Computed values

| crystal | space group | system | theory | remark | result |
|---|---|---|---|---|---|
| NiCo2Si2 | No. 156 | on the lattice of NiCo2Ge2 | HSE06 hybrid DFT | - | density of states within about 0.2 eV of the Fermi level 0.268 states/eV per atom |
| TaPt | No. 51 | - | OFR2 | - | density of states within about 0.2 eV of the Fermi level 0.805 states/eV per atom; mean Fermi velocity 3.951 10⁵ m/s |
| CdPbBi2 | No. 122 | - | DFT-LDA | - | density of states within about 0.2 eV of the Fermi level 0.228 states/eV per atom |
| CaCuPtSi2 | No. 119 | +2.4% biaxial strain in the (001) plane, other dimensions held | DFT (PBEsol) | - | density of states within about 0.2 eV of the Fermi level 0.446 states/eV per atom; energy relative to the unstrained cell 13.62 meV/atom; mean in-plane stress, positive in tension 5.243 GPa |
| MnCo | No. 221 | +1.2% biaxial strain in the (110) plane | optB88-vdW | - | density of states within about 0.2 eV of the Fermi level 0.907 states/eV per atom; mean Fermi velocity 3.250 10⁵ m/s; spin polarisation near the Fermi level 80.16 %; largest spin moment on one atom 2.823 μB; energy relative to the unstrained cell 3.689 meV/atom; mean in-plane stress, positive in tension 4.268 GPa |
| ZnNiP | P4/nmm | - | SCAN | - | density of states within about 0.2 eV of the Fermi level 0.383 states/eV per atom |
| SrCu3Si2 | P6/mmm | - | DFT (PBEsol) | - | density of states within about 0.2 eV of the Fermi level 0.372 states/eV per atom; shear modulus (Hill average) 51.42 GPa; Young's modulus (Hill average) 131.3 GPa; elastic constant C11 147.1 GPa; elastic constant C12 61.23 GPa; elastic constant C13 67.92 GPa |
| TiGaB | No. 187 | - | r2SCAN meta-GGA | - | density of states within about 0.2 eV of the Fermi level 0.147 states/eV per atom; shear modulus (Hill average) 106.1 GPa; Young's modulus (Hill average) 262.1 GPa; elastic constant C11 331.6 GPa; elastic constant C12 163.0 GPa; elastic constant C13 71.46 GPa |
| Zr2SiAsTe2 | No. 115 | +2.25% biaxial strain in the (001) plane, other dimensions held | rVV10 | - | density of states within about 0.2 eV of the Fermi level 0.261 states/eV per atom; energy relative to the unstrained cell 13.02 meV/atom; mean in-plane stress, positive in tension 3.688 GPa |
| C40 VSi2 | No. 180 | +2% biaxial strain in the (11-20) plane | SCAN | - | density of states within about 0.2 eV of the Fermi level 0.566 states/eV per atom; energy relative to the unstrained cell 14.79 meV/atom; mean in-plane stress, positive in tension 8.965 GPa |
| ZrNbAl6 | Cmmm | - | r2SCAN-L | - | density of states within about 0.2 eV of the Fermi level 0.269 states/eV per atom |
| MgCdCu2 | I4/mmm | on the lattice of MgAgCu2 | TPSS | - | density of states within about 0.2 eV of the Fermi level 0.290 states/eV per atom; mean Fermi velocity 10.83 10⁵ m/s |
| InB3Sb2As2 | No. 38 | -3% biaxial strain in the (001) plane | DFT (PBEsol) | - | density of states within about 0.2 eV of the Fermi level 0.204 states/eV per atom; energy relative to the unstrained cell 16.35 meV/atom; mean in-plane stress, positive in tension -4.493 GPa |
| Ba2SrRuO6 | No. 87 | - | DFT-LDA | not the ground state | density of states within about 0.2 eV of the Fermi level 0.602 states/eV per atom; spin polarisation near the Fermi level 71.41 %; largest spin moment on one atom 1.116 μB |
| LaPtNiSn | No. 160 | - | r2SCAN meta-GGA | - | density of states within about 0.2 eV of the Fermi level 0.566 states/eV per atom; mean Fermi velocity 4.946 10⁵ m/s; Drude plasma energy (mean over directions) 4.611 eV; Drude plasma energy (in the basal plane) 5.235 eV; Drude plasma energy (along c) 2.993 eV; resistivity times mean free path, ρλ (mean over directions) 13.91 10⁻¹⁶ Ω m² |
| TiBiS2 | No. 187 | +5.4% shear strain between [11-20] and [0001] | r2SCAN meta-GGA | - | density of states within about 0.2 eV of the Fermi level 0.279 states/eV per atom; mean Fermi velocity 7.112 10⁵ m/s; spin polarisation near the Fermi level 7.06 %; largest spin moment on one atom 0.696 μB; energy relative to the unstrained cell 1.576 meV/atom; shear stress 0.449 GPa |
| BaMnGa2Ge | No. 123 | +1.2% biaxial strain in the (100) plane | AM05 | - | density of states within about 0.2 eV of the Fermi level 0.426 states/eV per atom; energy relative to the unstrained cell 3.979 meV/atom; mean in-plane stress, positive in tension 2.557 GPa |
| In2Te | No. 12 | -4.5% biaxial strain in the (001) plane | r2SCAN meta-GGA | - | density of states within about 0.2 eV of the Fermi level 0.270 states/eV per atom |
| CoAl4 | No. 87 | - | HSE06 hybrid DFT | - | density of states within about 0.2 eV of the Fermi level 0.314 states/eV per atom |
| PbSi4C2Ge3 | No. 44 | - | rMS-RPBEl | - | density of states within about 0.2 eV of the Fermi level 0.141 states/eV per atom |
| LaPdCuZn | No. 160 | -2.4% biaxial strain in the (11-20) plane | optB88-vdW | - | density of states within about 0.2 eV of the Fermi level 0.552 states/eV per atom; mean Fermi velocity 5.212 10⁵ m/s; mean in-plane stress, positive in tension -3.053 GPa |
| WNiCuAl | F-43m | - | AM05+SOC | - | density of states within about 0.2 eV of the Fermi level 1.046 states/eV per atom |
| Mo6RhNi | No. 200 | - | rev-vdW-DF2 | - | density of states within about 0.2 eV of the Fermi level 1.230 states/eV per atom |
| YHf2B6 | P6/mmm | - | HSE06 hybrid DFT | - | density of states within about 0.2 eV of the Fermi level 0.126 states/eV per atom |